Simulation summary

tetragonal Ru$_2$AlSi (space group P4/mmm, tetragonal) by r²SCAN+SOC => D(E) averaged from about 0.4 eV below to about 0.4 eV above E$_F$ 0.413 states/eV per atom
TlSe-type KInS$_2$ by r2SCAN meta-GGA => lattice parameter along the a axis 7.812 Å, c 6.718 Å [lab value: a = 7.769, c = 6.672 Å (TlSe type, 298 K)]
Zr4V3Fe3W2 (space group R-3m) by BEEF-vdW (remark: doubtful: it includes the strain energy of another functional's geometry) => E$_f$ -0.10 eV atom⁻¹
orthorhombic Ba$_2$Au$_3$CuAs$_4$ (space group C222, orthorhombic), P atom occupying an As lattice site (site 3 of 3), substituted fraction x = 1/12 by r2SCAN meta-GGA => substitution energy E$_{sub}$ 0.05 eV
MgZn3S3Se (space group P3m1), (11-20) surface, 7.8 Å film by GGA-PBEsol => ionization potential (IP) 6.06 eV
tetragonal BaIr$_2$GaSn (space group P4/nmm, tetragonal), (100) facet, 4.4 Å thin film by r2SCAN meta-GGA => average nearest-neighbour interatomic distance 2.597 Å, geometric slab thickness excluding atomic radii 2.900 Å, shortest interatomic contact 2.389 Å
triclinic In$_7$GaP$_3$As$_5$ (space group P1, triclinic), neutral vacancy on the P sublattice (site 1 of 3), periodic cell with 32 atoms by r2SCAN meta-GGA => avg. 1NN radial relaxation around the defect (+ outward, − inward) -0.184 Å, maximum atomic displacement in the host lattice 0.610 Å
tetragonal Fe$_2$CoPd$_3$ (space group P4/mmm, tetragonal), (110) facet, 7.5 Å thin film by v2-sregTM => work function 4.65 eV